Calculated properties

crystal	space group	system	method	remark	result
NbW₂ReSe₈	Imm2	Fᵢ⁰ defect, 24-atom cell	TASK	-	calculated E$_{gap}$ (HOMO-LUMO) 0.000 eV
L12 NbRu$_{3}$	-	-	revTPSS	-	average DOS within approximately ±0.4 eV of the Fermi level 1.117 states/eV per atom
Sc$_{9}$HfAl$_{2}$	No. 123	neutral Al self-interstitial (Al$_\text{i}$), 24-site supercell	r²SCAN	-	average DOS within approximately ±0.4 eV of the Fermi level 1.151 states/eV per atom
CdHgZnTe$_{3}$ (11$\bar{2}$0)	No. 156	film 9.0 angstroms in thickness	HSE06@PBE	-	electron affinity χ 3.74 eV
KBO2	R-3c	Sn substituting for B, 1 in 12	SCAN	-	net spin magnetization integrated over the cell 1 Bohr magnetons; highest spin magnetic moment among all atomic sites 0.338 Bohr magnetons
Sc4AgAl3	Pmmm	neutral Al vacancy (site 1 of 2), 32-atom cell	r²SCAN	-	average outward displacement of the defect's nearest neighbors -0.107 Å; largest host-atom relaxation distance 0.130 Å
Sn$_{4}$Ge$_{4}$Se$_{7}$S$_{5}$	No. 1	-	r2SCAN+rVV10	doubtful: the cell and its end members may not have kept one structure	mixing energy relative to SnGeSe$_{3}$ and SnGeS$_{3}$ in the P21/c structure 8.328 meV atom⁻¹
La4YLuO9	Cm	neutral O vacancy (next to 2 La and 2 Lu), 30-atom cell, from the pure elements	r²SCAN	-	E$_{form}$ 6.88 eV
BaH5O3Cl	P4/nmm	Lu substituting for Ba, 1 in 4	vdW-DF2	-	calculated max. energy gap near E$_{F}$ 4.128 eV; calculated E$_{gap}$ (HOMO-LUMO) 0.000 eV
Rb$_{2}$AgNbS$_{4}$	No. 70	-	HSE12	-	calculated energy gap 3.46 eV
Ag2CO3	P21/m	Ir substituting for Ag, 12.5% Ir	GGA-PBEsol	-	calculated E$_{gap}$ (HOMO-LUMO) 0.000 eV
MgNi$_{6}$Ga$_{8}$	No. 148	-	r²SCAN	-	length of lattice vector a 7.036 Å; lattice parameter c 14.50 Å
HfCoNi$_{4}$	No. 216	Ni-site Au (AuNi), 1 out of 16	r²SCAN	-	substitution energy 0.61 eV
Ba$_{2}$As	No. 139	As-site Pb (PbAs), 1 out of 10	GGA-PBEsol	-	substitution energy 1.32 eV
TaW5Au2	P-4m2	-	r2SCAN+SOC	-	average DOS within approximately ±0.4 eV of the Fermi level 0.791 states/eV per atom
TiMo$_{3}$Ga$_{2}$C$_{2}$	No. 156	neutral Ga on the Mo site (GaMo) (site 3 of 3), supercell size: 32 atoms, reference: pure elements	HSE06	doubtful: it includes the strain energy of another functional's geometry	E$_{form}$ 2.49 eV
HfZrCN	No. 119	neutral N vacancy (VN), 32-site supercell	r²SCAN	-	average outward displacement of the defect's nearest neighbors 0.082 Å; largest host-atom relaxation distance 0.098 Å
Ti2NbZn	P4/mmm	neutral Ti vacancy, 32-atom cell, from the pure elements	r²SCAN	-	E$_{form}$ 2.37 eV
Y$_{2}$Pd$_{2}$In	No. 127	Pd-site Li (LiPd), 1 out of 12	optPBE-vdW	-	average DOS within approximately ±0.4 eV of the Fermi level 0.631 states/eV per atom
Sc$_{2}$AgGa	No. 225	Ga-site Pb (PbGa), 1 out of 8	HSE06	-	average DOS within approximately ±0.4 eV of the Fermi level 0.510 states/eV per atom
Zr2BiAs	P63/mmc	Sb substituting for Bi, 1 in 8	HSE06	-	average DOS within approximately ±0.4 eV of the Fermi level 0.251 states/eV per atom
TaW$_{2}$Mo (1 1 0)	No. 99	film 4.5 angstroms in thickness	HSE12s	-	average DOS within approximately ±0.2 eV of the Fermi level 1.010 states/eV per atom
RbNdS$_{2}$ (11$\bar{2}$0)	No. 166	film 4.1 angstroms in thickness	MGGAC	-	total magnetic moment per atom 0.75 μ_B/atom
HfTi$_{5}$In$_{6}$ (0 0 1)	No. 71	film 6.3 angstroms in thickness	optB88-vdW	-	average DOS within approximately ±0.2 eV of the Fermi level 1.419 states/eV per atom